DFT results

According to PBEsol, a (110) thin film of GdPdBi (t ≈ 12 Å, outermost Gd atoms replaced with La) has a net magnetic moment μ of 1.40 Bohr magnetons per atom.

At the r2SCAN+rVV10 level, Pt2Co3Rh5Ni6 [Fmm2, #42] shows a net magnetic moment μ of 1.01 Bohr magnetons per atom.

At the HSE06 level, La4Ni5PtMn2Si8 [I-42m, #121] shows a net magnetic moment μ of 0.39 Bohr magnetons per atom.

At the PBEsol level, the (010) surface of CoPt3Ni2 [Cmmm] (17.0 Å film) shows a net magnetic moment μ of 0.73 Bohr magnetons per atom.